First-principles data

DFT (r2SCAN) run on silicon, defect pair of a substitutional C atom and a substitutional S atom, charge 0, C3v symmetry, local vibrational mode: the only one, 2-fold degenerate finished: share of the mode's kinetic energy (on the defect's C) = 0.81, share of the mode's kinetic energy (on a Si 1.86 Å from the defect's C, the higher in share of 2 such) = 0.07, share of the mode's kinetic energy (on a Si 1.86 Å from the defect's C, the lower in share of 2 such) = 0.07, share of the mode's kinetic energy (on a Si 1.87 Å from the defect's C) = 0.06
DFT (r2SCAN) run on alpha-aluminium oxide in R-3c, #167, defect pair of C substituting for O and Si substituting for Al, charge -1, C1 symmetry, local vibrational mode: the 2nd highest of 2 finished: share of the mode's kinetic energy (on the defect's C) = 0.75, share of the mode's kinetic energy (on an Al 1.86 Å from the defect's C) = 0.06, share of the mode's kinetic energy (on an Al 1.92 Å from the defect's C) = 0.03, share of the mode's kinetic energy (on the defect's Si) = 0.03, angle of the motion from the c axis (for the defect's C) = 76 degrees
DFT (r2SCAN) run on bixbyite indium sesquioxide in Ia-3, #206, defect pair of N substituting for O and a H interstitial defect, charge 0, C1 symmetry, local vibrational mode: the 3rd highest of 4, a bend or wag of H across its bond to N finished: share of the mode's kinetic energy (on the defect's H) = 0.96, angle of the motion from a ⟨110⟩ direction (for the defect's H) = 4 degrees
DFT (r2SCAN) run on quartz (silicon dioxide) in P3_221, #154, defect pair of C substituting for Si and a Li interstitial defect, charge -1, C1 symmetry, local vibrational mode: the 3rd highest of 3, in a phonon gap finished: share of the mode's kinetic energy (on an O 1.35 Å from the defect's C) = 0.38, share of the mode's kinetic energy (on the defect's C) = 0.25, share of the mode's kinetic energy (on an O 1.33 Å from the defect's C) = 0.13, share of the mode's kinetic energy (on a nearby Si, the higher in share of 2 such) = 0.09, share of the mode's kinetic energy (on a nearby Si, the lower in share of 2 such) = 0.07, angle of the motion from the c axis (for the defect's C) = 80 degrees